Task: estimate the PBEsol result for GaAl4P2N3 (C2).
Answer: average electronic part of the relative permittivity 7.551 and long-wavelength index of refraction (isotropic average) 2.748

Q: What does r2SCAN give for Rh2O3(II)-type alumina?
A: The average electronic part of the relative permittivity is 3.184 and the long-wavelength index of refraction (isotropic average) is 1.784.
When Al2O3 (phase not stated) is measured, the electronic permittivity is 3.13 and the refractive index is 1.77 (artificial alumina, 99.98% pure).

Task: estimate the r2SCAN result for Ti4PdPt3Ge4 (P-43m, no. 215) (remark: doubtful).
Answer: average electronic part of the relative permittivity 18.04 and long-wavelength index of refraction (isotropic average) 4.247

Q: What does PBEsol give for ordered Mg0.5Cd0.5O (R3m, no. 160) (at 4 GPa) (remark: doubtful)?
A: The average electronic part of the relative permittivity is 4.851 and the long-wavelength index of refraction (isotropic average) is 2.203.